crystal	space group	theory	remark	enthalpy of mixing ΔH_mix from the Ama2 end members CsAlS2 and CsAlSe2 [meV/atom]
Cs2Al2Se3S	Pm	vdW-DF-cx	doubtful: it includes the strain energy of another functional's geometry	-3.061
Cs2Al2SeS3	Pm	HSE06	doubtful: it includes the strain energy of another functional's geometry	-2.837